Within r2SCAN, one excess H2O in molecular or dissociated (2 OH) form in a-InGaZnO (In/Ga/Zn = 1/3/2) (at a site beside a void where it rests at charge 0 as two hydroxyls, with O bonded to Zn at 2.09 Å, In at 2.27 Å, In at 2.31 Å, and O bonded to Ga at 2.00 Å, Ga at 2.05 Å) (remark: a learned potential made the glass; not checked against measurements, and a related check on crystals missed; one site in one model) is found to have a ΔE(molecule → 2 OH) of -0.17 eV.
Within HISS, one added water molecule (whole or as two hydroxyls) in amorphous In-Zn oxide (In:Zn = 2:1) (at a site beside a void where it rests at charge 0 as two hydroxyls, with O bonded to In at 2.19 Å, In at 2.22 Å, In at 2.29 Å, and O bonded to In at 2.14 Å, In at 2.22 Å, In at 2.50 Å) (remark: a learned potential made the glass; not checked against measurements, and a related check on crystals missed; one site in one model) is found to have a ΔE(molecule → 2 OH) of -0.37 eV.
an H2O impurity (one molecule, intact or as two OH) in underdense amorphous InGaZnO4 (4.75 g/cm³) (at a site beside a void where it rests at charge 0 as two hydroxyls, with O bonded to Zn at 2.01 Å, In at 2.29 Å, In at 2.30 Å, and O bonded to Ga at 1.91 Å, In at 2.35 Å) was studied in HSE06 (relaxed in HSE06) (remark: a learned potential made the glass; not checked against measurements, and a related check on crystals missed; one site in one model), where its ΔE(molecule → 2 OH) equals -0.63 eV.
Within r2SCAN, one added water molecule (whole or as two hydroxyls) in amorphous In-Zn oxide (In:Zn = 5:1) (at a site beside a void where it rests at charge 0 as two hydroxyls, with O bonded to In at 2.25 Å, In at 2.33 Å, In at 2.36 Å, and O bonded to In at 2.18 Å, In at 2.28 Å, In at 2.35 Å) (remark: a learned potential made the glass; not checked against measurements, and a related check on crystals missed; one site in one model) is found to have a ΔE(molecule → 2 OH) of -1.27 eV.
one added water molecule (whole or as two hydroxyls) in amorphous In-Zn oxide (In:Zn = 1:3) (at a site beside a void where it rests at charge 0 as two hydroxyls, with O bonded to Zn at 2.05 Å, Zn at 2.10 Å, In at 2.15 Å, and O bonded to Zn at 2.04 Å, Zn at 2.08 Å, Zn at 2.10 Å) was studied in HISS (remark: a learned potential made the glass; not checked against measurements, and a related check on crystals missed; one site in one model), where its ΔE(molecule → 2 OH) equals -0.54 eV.
one added water molecule (whole or as two hydroxyls) in amorphous In-Ga oxide (In:Ga = 1:1) (at a site beside a void where it rests at charge 0 as two hydroxyls, with O bonded to In at 2.13 Å, In at 2.21 Å, and O bonded to In at 2.13 Å, In at 2.14 Å) was studied in HSE06 (remark: a learned potential made the glass; not checked against measurements, and a related check on crystals missed; one site in one model), where its ΔE(molecule → 2 OH) equals -0.55 eV.
one added water molecule (whole or as two hydroxyls) in amorphous In-Zn oxide (In:Zn = 1:1) (at a site beside a void where it rests at charge 0 as two hydroxyls, with O bonded to Zn at 1.91 Å, Zn at 2.03 Å, In at 2.34 Å, and O bonded to Zn at 1.97 Å, In at 2.23 Å, Zn at 2.29 Å) was studied in DD-PBE0 (remark: a learned potential made the glass; not checked against measurements, and a related check on crystals missed; one site in one model), where its ΔE(molecule → 2 OH) equals -0.54 eV.
Within DD-PBE0, one added water molecule (whole or as two hydroxyls) in amorphous In-Ga-Zn oxide (In:Ga:Zn = 1:2:1) (at a site beside a void where it rests at charge 0 as two hydroxyls, with O bonded to Ga at 2.06 Å, In at 2.19 Å, In at 2.39 Å, and O bonded to Ga at 1.90 Å, Zn at 2.20 Å, Zn at 2.32 Å) (remark: a learned potential made the glass; not checked against measurements, and a related check on crystals missed; one site in one model; includes a lasting rearrangement of the glass) is found to have a ΔE(molecule → 2 OH) of -0.91 eV.
one excess H2O in molecular or dissociated (2 OH) form in a-InGaZnO (In/Ga/Zn = 3/1/2) (at a site beside a void where it rests at charge 0 as two hydroxyls, with O bonded to Zn at 1.90 Å, Zn at 1.96 Å, and O bonded to Zn at 1.93 Å, Zn at 2.04 Å, Zn at 2.13 Å) was studied in r2SCAN (remark: a learned potential made the glass; not checked against measurements, and a related check on crystals missed; one site in one model; includes a lasting rearrangement of the glass), where its ΔE(molecule → 2 OH) equals -1.20 eV.
Within r2SCAN, one added water molecule (whole or as two hydroxyls) in amorphous In-Zn oxide (In:Zn = 1:5) (mean over near-void sites) (remark: a learned potential made the glass; not checked against measurements, and a related check on crystals missed) is found to have a ΔE(molecule → 2 OH) of -0.89 eV.
Within DD-PBE0, one added water molecule (whole or as two hydroxyls) in amorphous In-Ga-Zn oxide (In:Ga:Zn = 1:3:6) (at a site beside a void where it rests at charge 0 as two hydroxyls, with O bonded to Ga at 1.94 Å, Zn at 1.97 Å, Zn at 2.25 Å, and O bonded to Zn at 1.95 Å, Zn at 1.97 Å) (remark: a learned potential made the glass; not checked against measurements, and a related check on crystals missed; one site in one model) is found to have a ΔE(molecule → 2 OH) of 0.00 eV.
Within HSE06, one added water molecule (whole or as two hydroxyls) in amorphous In-Ga oxide (In:Ga = 1:5) (at a site beside a void where it rests at charge 0 as two hydroxyls, with O bonded to Ga at 1.96 Å, Ga at 2.25 Å, In at 2.31 Å, and O bonded to Ga at 1.91 Å, Ga at 1.96 Å) (remark: a learned potential made the glass; not checked against measurements, and a related check on crystals missed; one site in one model) is found to have a ΔE(molecule → 2 OH) of -0.33 eV.
one added water molecule (whole or as two hydroxyls) in amorphous In-Ga-Zn oxide (In:Ga:Zn = 1:1:4) (at a site beside a void where it rests at charge 0 as two hydroxyls, with O bonded to Ga at 1.88 Å, Zn at 2.04 Å, Zn at 2.30 Å, and O bonded to Zn at 1.93 Å, Zn at 1.99 Å) was studied in r2SCAN (remark: a learned potential made the glass; not checked against measurements, and a related check on crystals missed; one site in one model), where its ΔE(molecule → 2 OH) equals -0.16 eV.
one added water molecule (whole or as two hydroxyls) in amorphous In-Ga oxide (In:Ga = 1:2) (at a site beside a void where it rests at charge 0 as two hydroxyls, with O bonded to Ga at 1.97 Å, In at 2.20 Å, In at 2.64 Å, and O bonded to Ga at 1.90 Å, Ga at 1.97 Å) was studied in DD-PBE0 (remark: a learned potential made the glass; not checked against measurements, and a related check on crystals missed; one site in one model), where its ΔE(molecule → 2 OH) equals -1.23 eV.
one added water molecule (whole or as two hydroxyls) in amorphous Ga-Zn oxide (Ga:Zn = 1:2) (at a site beside a void where it rests at charge 0 as two hydroxyls, with O bonded to Ga at 1.90 Å, Zn at 2.02 Å, Zn at 2.43 Å, and O bonded to Zn at 1.96 Å, Zn at 1.97 Å) was studied in r2SCAN (remark: a learned potential made the glass; not checked against measurements, and a related check on crystals missed; one site in one model), where its ΔE(molecule → 2 OH) equals -0.26 eV.
one excess H2O in molecular or dissociated (2 OH) form in a-InGaZnO (In/Ga/Zn = 4/1/1) (at a site beside a void where it rests at charge 0 as two hydroxyls, with O bonded to In at 2.06 Å, In at 2.18 Å, and O bonded to Zn at 1.98 Å, In at 2.10 Å) was studied in HSE06 (relaxed in HSE06) (remark: a learned potential made the glass; not checked against measurements, and a related check on crystals missed; one site in one model; includes a lasting rearrangement of the glass), where its ΔE(molecule → 2 OH) equals -1.23 eV.
Within HSE06 (relaxed in HSE06), one added water molecule (whole or as two hydroxyls) in amorphous In-Ga oxide (In:Ga = 3:1) (at a site beside a void where it rests at charge 0 as two hydroxyls, with O bonded to Ga at 1.85 Å, In at 2.14 Å, and O bonded to In at 2.13 Å, In at 2.63 Å) (remark: a learned potential made the glass; not checked against measurements, and a related check on crystals missed; one site in one model) is found to have a ΔE(molecule → 2 OH) of -0.09 eV.
one excess H2O in molecular or dissociated (2 OH) form in a-InGaZnO (In/Ga/Zn = 4/2/3) (at a site beside a void where it rests at charge 0 as two hydroxyls, with O bonded to In at 2.21 Å, In at 2.24 Å, Zn at 2.44 Å, and O bonded to In at 2.17 Å, In at 2.21 Å) was studied in HSE06 (remark: a learned potential made the glass; not checked against measurements, and a related check on crystals missed; one site in one model), where its ΔE(molecule → 2 OH) equals -0.37 eV.
Within r2SCAN, one excess H2O in molecular or dissociated (2 OH) form in a-InGaZnO (In/Ga/Zn = 2/3/1) (at a site beside a void where it rests at charge 0 as two hydroxyls, with O bonded to In at 2.09 Å, In at 2.21 Å, and O bonded to Zn at 1.94 Å, In at 2.14 Å) (remark: a learned potential made the glass; not checked against measurements, and a related check on crystals missed; one site in one model) is found to have a ΔE(molecule → 2 OH) of -0.41 eV.
one added water molecule (whole or as two hydroxyls) in amorphous Ga-Zn oxide (Ga:Zn = 1:5) (at a site beside a void where it rests at charge 0 as two hydroxyls, with O bonded to Ga at 1.89 Å, Zn at 1.98 Å, and O bonded to Zn at 1.95 Å, Zn at 2.02 Å, Zn at 2.11 Å) was studied in HSE06 (remark: a learned potential made the glass; not checked against measurements, and a related check on crystals missed; one site in one model), where its ΔE(molecule → 2 OH) equals -1.44 eV.
Within DD-PBE0, one added water molecule (whole or as two hydroxyls) in amorphous Ga2O3 (at a site beside a void where it rests at charge 0 as a whole molecule, with O bonded to Ga at 2.20 Å) (remark: a learned potential made the glass; not checked against measurements, and a related check on crystals missed; one site in one model) is found to have a ΔE(molecule → 2 OH) of 0.07 eV.
Within DD-PBE0, one added water molecule (whole or as two hydroxyls) in amorphous Ga-Zn oxide (Ga:Zn = 5:1) (at a site beside a void where it rests at charge 0 as two hydroxyls, with O bonded to Ga at 1.90 Å, Ga at 1.93 Å, Zn at 2.18 Å, and O bonded to Ga at 1.89 Å) (remark: a learned potential made the glass; not checked against measurements, and a related check on crystals missed; one site in one model; includes a lasting rearrangement of the glass) is found to have a ΔE(molecule → 2 OH) of -0.04 eV.
Within r2SCAN, one excess H2O in molecular or dissociated (2 OH) form in a-InGaZnO (In/Ga/Zn = 2/1/2) (at a site beside a void where it rests at charge 0 as two hydroxyls, with O bonded to Zn at 1.90 Å, In at 2.18 Å, and O bonded to Zn at 2.06 Å, Zn at 2.16 Å, Zn at 2.22 Å) (remark: a learned potential made the glass; not checked against measurements, and a related check on crystals missed; one site in one model; includes a lasting rearrangement of the glass) is found to have a ΔE(molecule → 2 OH) of -0.26 eV.
Within HSE06 (relaxed in HSE06), one excess H2O in molecular or dissociated (2 OH) form in a-InGaZnO (In/Ga/Zn = 5/1/6) (at a site beside a void where it rests at charge 0 as two hydroxyls, with O bonded to Zn at 2.09 Å, In at 2.27 Å, In at 2.30 Å, and O bonded to Zn at 1.96 Å, Zn at 2.05 Å, Zn at 2.23 Å) (remark: a learned potential made the glass; not checked against measurements, and a related check on crystals missed; one site in one model; includes a lasting rearrangement of the glass) is found to have a ΔE(molecule → 2 OH) of -0.21 eV.